Calculated properties

one additional F atom incorporated in an amorphous Ti₄₇N₃₃O₂₀ matrix (average over simulation cells) was studied in r2SCAN on a learned potential's geometries (remark: a learned potential made the glass), where its mean hop length along the easiest endless path equals 1.4 Å. an extra H atom in amorphous TaC (mean over cells) was studied in r2SCAN on a learned potential's geometries (remark: a learned potential made the glass), where its mean hop length along the easiest endless path equals 1.8 Å. one additional N atom incorporated in an amorphous Ta₄N matrix (average over simulation cells) was studied in r2SCAN on a learned potential's geometries (remark: exchange with the host's own atoms wasn't searched, and may be easier; a learned potential made the glass), where its mean hop length along the easiest endless path equals 1.7 Å.